First-principles data

RPBE//rev-vdW-DF2 run on atomic Cl adsorbed on Si-terminated CoSi2(111) precovered with 3.4 (EtCp) per nm², simulation cell of 1.49 nm² in the surface plane (remark: the same calculation in rev-vdW-DF2 missed its lab check on clean surfaces; the layer rearranges into a lower form than its reference) finished: chemisorption or physisorption energy (negative if bound) = -2.05 eV
HSE06-D3//r2SCAN+rVV10 run on N2O adsorbed on bare monoclinic HfO2(001), coverage 0.95 per nm², intact (remark: the surface is metastable, as it has a lower form) finished: E_slab+ads − E_slab − E_ads,free = -0.71 eV
RPBE//rev-vdW-DF2 run on RhH(CO)4 adsorbed on the Rh(111) surface precovered with 9.9 × 10^14 H atoms/cm², simulation cell of 1.01 nm² in the surface plane (remark: the same calculation in rev-vdW-DF2 missed its lab check on clean surfaces; an adsorbed state may be short-lived; it may split as it lands) finished: chemisorption or physisorption energy (negative if bound) = -1.61 eV
RPBE-D3//r2SCAN+rVV10 run on BCl3(ads) on β-Si3N4(10-10), surface termination 4.5 NH2/nm² + 4.5 NH/nm², molecularly adsorbed at 0.76 per nm² (remark: not checked against measurements) finished: E_slab+ads − E_slab − E_ads,free = -1.63 eV
r2SCAN+rVV10 run on BCl3 on the SrO-terminated, hydroxylated tetragonal SrTiO3(001) surface (3.3 nm⁻² OH bridging two Sr atoms, 3.3 nm⁻² lattice OH), molecularly adsorbed at 0.83 per nm² (remark: not checked against measurements; the real surface's reconstruction is left out; the surface is metastable, as it has a lower form; at best metastable, as a reacted form is lower in r2SCAN+rVV10; a bond of the surface opens) finished: E_slab+ads − E_slab − E_ads,free = -3.31 eV
ωB97M-V//r2SCAN+rVV10 run on N2 adsorbed on hydroxylated wurtzite ZnO(0001), with 5.6 bridging OH per nm², coverage 0.92 per nm², intact (remark: not checked against measurements; the slab has an unscreened polarization field) finished: E_slab+ads − E_slab − E_ads,free = -0.17 eV
r2SCAN+rVV10 run on hexafluorobutadiene adsorbed on hydroxylated bixbyite In2O3(111), with 3.4 bridging OH per nm², molecularly adsorbed at 0.56 per nm² (remark: not checked against measurements; electrons probably enter the slab's conduction band, so it's sensitive to the cell and method; a lower structure may have been missed; a bond of the surface opens) finished: E_slab+ads − E_slab − E_ads,free = -2.33 eV
r2SCAN+rVV10//rev-vdW-DF2 run on Co(CO)3(NO) adsorbed on the Si-precovered (13.7 nm⁻²), Co/Si-terminated (100) surface of CoSi, simulation cell of 1.17 nm² in the surface plane (remark: the same calculation in rev-vdW-DF2 missed its lab check on clean surfaces; an adsorbed state may be short-lived; the slab's lower magnetic state isn't used) finished: chemisorption or physisorption energy (negative if bound) = -2.04 eV
rev-vdW-DF2 run on atomic F on O-precovered Ru(0001) (13.8 O/nm²), simulation cell of 1.02 nm² in the surface plane (remark: this method missed its lab check on clean surfaces) finished: chemisorption or physisorption energy (negative if bound) = -2.77 eV, coverage-induced change in adsorption energy from the clean surface (positive if weaker) = 1.51 eV
r2SCAN+rVV10//rev-vdW-DF2 run on MoF6 on the N(CH3)2-modified Mo3Si(110) slab (silicon termination, initial N(CH3)2 surface density 3.0 per nm²), simulation cell of 1.35 nm² in the surface plane (remark: the same calculation in rev-vdW-DF2 missed its lab check on clean surfaces; the layer rearranges into a higher form than its reference, and a lower one may exist) finished: chemisorption or physisorption energy (negative if bound) = -2.63 eV, coverage-induced change in adsorption energy from the clean surface (positive if weaker) = -0.05 eV
rev-vdW-DF2 run on MoCl5 adsorbed on the Mo(321) surface precovered with 5.4 × 10^14 Si atoms/cm², simulation cell of 1.11 nm² in the surface plane (remark: this method missed its lab check on clean surfaces; an adsorbed state may be short-lived; it may split as it lands) finished: chemisorption or physisorption energy (negative if bound) = -4.22 eV
optB88-vdW//rev-vdW-DF2 run on CO-precovered Ir(111) (7.8 CO per nm²) with adsorbed HCHO, simulation cell of 1.03 nm² in the surface plane (remark: the same calculation in rev-vdW-DF2 missed its lab check on clean surfaces; the layer rearranges into a higher form than its reference, and a lower one may exist) finished: chemisorption or physisorption energy (negative if bound) = -0.67 eV
rev-vdW-DF2 run on AlCpI2 adsorbed on Al-terminated D023-ZrAl3(110) (remark: this method missed its lab check; some starts fell apart, so it may be short-lived) finished: chemisorption or physisorption energy (negative if bound) = -2.48 eV, formation energy taking Al(s), CH4(g), HI(g) and H2(g) as the reference states = 1.40 eV
RPBE//rev-vdW-DF2 run on Al(N(CH3)2)3 adsorbed on Al-terminated θ-CuAl2(001) precovered with 3.8 N(CH3)2 per nm², simulation cell of 1.83 nm² in the surface plane (remark: the same calculation in rev-vdW-DF2 missed its lab check on clean surfaces; the surface itself rearranges; the layer rearranges into a higher form than its reference, and a lower one may exist) finished: chemisorption or physisorption energy (negative if bound) = 2.34 eV, coverage-induced change in adsorption energy from the clean surface (positive if weaker) = 3.41 eV
r2SCAN+rVV10//rev-vdW-DF2 run on CH3C(CH2)CH3 adsorbed on Ni(111) (remark: the same calculation in rev-vdW-DF2 missed its lab check) finished: chemisorption or physisorption energy (negative if bound) = -1.34 eV, ΔE_f [CH4(g)/H2(g) reference] = 2.36 eV
rev-vdW-DF2//r2SCAN+rVV10 run on C2H6 on GaN(0001) with 75% of top Ga sites capped by OH and 25% by H2O, molecularly adsorbed at 0.95 per nm² (remark: not checked against measurements; the slab has an unscreened polarization field; the surface is metastable, as it has a lower form) finished: E_slab+ads − E_slab − E_ads,free = -0.19 eV
rev-vdW-DF2 run on Al(N(CH3)2)3 adsorbed on Al/Ni-terminated NiAl(110) precovered with 3.0 CH2CHCH2 per nm², simulation cell of 1.64 nm² in the surface plane (remark: this method missed its lab check on clean surfaces; the layer rearranges into a higher form than its reference, and a lower one may exist) finished: chemisorption or physisorption energy (negative if bound) = -1.78 eV, coverage-induced change in adsorption energy from the clean surface (positive if weaker) = 0.78 eV
r2SCAN+rVV10 run on N2 adsorbed on bare InP(110), coverage 0.68 per nm², intact (remark: this method missed its lab check) finished: E_slab+ads − E_slab − E_ads,free = -0.21 eV
optB88-vdW//rev-vdW-DF2 run on Al(C2H5)3 on the C2H5-modified Al3Ta(110) slab (aluminum termination, initial C2H5 surface density 5.0 per nm²), simulation cell of 1.4 nm² in the surface plane (remark: the same calculation in rev-vdW-DF2 missed its lab check on clean surfaces; it may split as it lands) finished: chemisorption or physisorption energy (negative if bound) = -0.79 eV
rev-vdW-DF2 run on SiH3CH3 adsorbed on Si-terminated NbSi2(10-12) precovered with 7.8 CH3O per nm², 1.53 nm² cell (remark: this method missed its lab check on clean surfaces; the surface itself rearranges; an adsorbed state may be short-lived) finished: chemisorption or physisorption energy (negative if bound) = -0.25 eV
HSE06-D3//r2SCAN+rVV10 run on GaMe3 adsorbed on hydroxylated monoclinic ZrO2(-111), with 2.3 terminal OH, 2.3 bridging OH and 2.3 H2O per nm², molecularly adsorbed at 0.75 per nm² (remark: not checked against measurements; a bond of the surface opens) finished: E_slab+ads − E_slab − E_ads,free = -1.15 eV
r2SCAN+rVV10 run on CoCp2 adsorbed on bare β-Ga2O3(010), coverage 0.73 per nm², intact (remark: not checked against measurements; the surface is metastable, as it has a lower form; at best metastable, as a reacted form is lower in r2SCAN+rVV10) finished: E_slab+ads − E_slab − E_ads,free = -1.56 eV
r2SCAN+rVV10 run on CO adsorbed on bare Ge(111), with adatoms and rest atoms (2×2), molecularly adsorbed at 0.60 per nm² (remark: this method missed its lab check; at best metastable, as a reacted form is lower in r2SCAN+rVV10) finished: E_slab+ads − E_slab − E_ads,free = -0.18 eV
RPBE//rev-vdW-DF2 run on H2 adsorbed on Ru/Si-terminated CsCl-type RuSi(110) precovered with 15.4 F per nm², 0.97 nm² cell (remark: the same calculation in rev-vdW-DF2 missed its lab check on clean surfaces; the surface itself rearranges; the layer rearranges into a lower form than its reference; an adsorbed state may be short-lived; the layer has a lower arrangement that the search missed; the search may have missed a lower arrangement of the layer; may include a further rebuilding of the surface; the layer is metastable) finished: chemisorption or physisorption energy (negative if bound) = 0.95 eV, coverage-induced change in adsorption energy from the clean surface (positive if weaker) = 1.08 eV
r2SCAN+rVV10//rev-vdW-DF2 run on SiH3CH3 on NiSi(111) (Ni/Si termination) precovered by N,N′-diisopropylacetamidinate at 1.3 per nm², 1.54 nm² cell, iPr-amd: N,N'-diisopropylacetamidinate (remark: the same calculation in rev-vdW-DF2 missed its lab check on clean surfaces; an adsorbed state may be short-lived) finished: chemisorption or physisorption energy (negative if bound) = -0.44 eV
vdW-DF2 run on enol acetylacetone adsorbed on clean Au(111), molecularly adsorbed at 0.86 per nm² (remark: the same calculation in r2SCAN+rVV10 missed its lab check; the real surface's reconstruction is left out) finished: E_slab+ads − E_slab − E_ads,free = -0.58 eV
RPBE-D3//r2SCAN+rVV10 run on NH2 on AlN(0001) with 75% of top Al sites capped by OH and 25% by H2O, molecularly adsorbed at 1.00 per nm² (remark: not checked against measurements; the slab has an unscreened polarization field; the surface is metastable, as it has a lower form) finished: E_slab+ads − E_slab − E_ads,free = -0.42 eV
RPBE//rev-vdW-DF2 run on H2/Al3Ti(110) (Al-terminated, Al precoverage 17.1 nm⁻²), simulation cell of 1.4 nm² in the surface plane (remark: the same calculation in rev-vdW-DF2 missed its lab check on clean surfaces) finished: chemisorption or physisorption energy (negative if bound) = 0.01 eV, coverage-induced change in adsorption energy from the clean surface (positive if weaker) = 0.00 eV
ωB97M-V//r2SCAN+rVV10 run on Si2H6 adsorbed on fluorinated anatase TiO2(101), with 5.2 terminal F and 5.2 bridging F per nm², coverage 0.86 per nm², intact (remark: not checked against measurements; at best metastable, as a reacted form is lower in r2SCAN+rVV10) finished: E_slab+ads − E_slab − E_ads,free = -0.31 eV
r2SCAN+rVV10//rev-vdW-DF2 run on C2H4 adsorbed on Si-terminated PtSi(011) (axes b < a < c) precovered with 15.8 Si per nm², 1.58 nm² cell (remark: the same calculation in rev-vdW-DF2 missed its lab check on clean surfaces; the surface itself rearranges; the layer rearranges into a higher form than its reference, and a lower one may exist; the search may have missed a lower arrangement of the layer) finished: chemisorption or physisorption energy (negative if bound) = -2.04 eV, coverage-induced change in adsorption energy from the clean surface (positive if weaker) = 0.10 eV
RPBE-D3//r2SCAN+rVV10 run on WCl5 on Si(100)-(2×1) where every dimer carries one NH2 on one atom and one H on the other, the NH2 always on the same side of the row, molecularly adsorbed at 0.85 per nm² (remark: not checked against measurements; the gap nearly closes, so it's sensitive to the cell and method) finished: E_slab+ads − E_slab − E_ads,free = -1.61 eV
rev-vdW-DF2//r2SCAN+rVV10 run on EtSH adsorbed on α-cristobalite SiO2(101) with 4.9 OCH3 per nm², molecularly adsorbed at 0.61 per nm² (remark: not checked against measurements; distant slab atoms move, so it may depend on the cell's size; at best metastable, as a reacted form is lower in r2SCAN+rVV10) finished: E_slab+ads − E_slab − E_ads,free = -0.37 eV